Calculated properties

- monoclinic Hf$_2$Se$_3$ in P2$_1$/m, No. 11, (010) slab, 7.3 Å thick: HISS calculated band gap 0.00 eV